Simulation summary

Calculations on hafnium-site zirconium in Hf2Ti3CN4 (space group R-3m, No. 166) (16.7% Zr doping) with SCAN yield a density of states within about 0.4 eV of the Fermi energy of 0.363 states/eV per atom.
Calculations on a sheet of SnPtS2Se2 (space group Pm) (1 layer) with rev-vdW-DF2 yield an E_form of -0.35 eV atom⁻¹.
Calculations on Al2FeCo3 (space group P-3m1, No. 164) with MACE-MPA-0 (machine-learned potential) yield a volume per atom of 11.7 Å3/atom.
Calculations on Cd substituting for In (site 4 of 4) in In4P3As (space group R3m) (1 in 16) with PBE yield a ΔE_sub of 0.88 eV.
Calculations on neutral antisite titanium on the silicon sublattice (site 2 of 6) in HfZrTi2Si8 (space group Cm, No. 8) (vs. pure elements, 24 atoms/cell) with r2SCAN+SOC (remark: doubtful: it includes the strain energy of another functional's geometry) yield a formation energy E_f of -0.26 eV.
Calculations on mercury-site aluminum (site 2 of 3) in HgS (mercury(II) sulfide) (space group P63mc, No. 186) (substituted fraction x = 1/18) with PBE+D3(BJ) (remark: doubtful: it includes the strain energy of another functional's geometry) yield a ΔE_sub of -1.83 eV.
Calculations on CsMnCl3 (caesium manganese chloride) (space group R3m, No. 160) with PBE yield a theoretical maximum bandgap in the neighbourhood of the Fermi energy of 2.018 eV and a theoretical energy separation between the highest filled and lowest empty states of 2.018 eV.
With PBEsol, we obtain for a (11-20) slab of ordered GaP0.5As0.5 (space group P3m1, No. 156) (3.9 Å thick film) an average distance from each atom to its closest neighbor of 2.315 Å, a z_max − z_min of the slab's atomic positions of 2.550 Å and a minimum interatomic distance of 2.285 Å.